First-principles data

reaction Ru(EtCp)(dmpd)(g) + 7 N2H4(g) → Ru(s) + 14 HCN(g) + 17 H2(g), dmpd: 2,4-dimethylpentadienyl; CCSD(T) with measured sublimation enthalpies; reaction enthalpy at 298 K 10.69 eV
deposition of solid Mo from gaseous Mo(PF3)6 and H2O by Mo(PF3)6 + 18 H2O → Mo + 9 O2 + 6 PH3 + 18 HF, with all other species gaseous; ωB97M-V with measured sublimation enthalpies (remark: this method missed its lab check); reaction enthalpy at 298 K 55.86 eV